Computed values

HSE06 at r2SCAN's lattice gives oxygen substituting for nitrogen (ON) in wurtzite aluminum nitride (Cs geometry, charge q = -1) a d_min(O–Al) at the defect of 1.751 Å.